CoAu5In2Bi2 in P3m1 by LDA (remark: doubtful) -> electronic density of states near the Fermi level (within about 0.2 eV) 0.454 states/eV per atom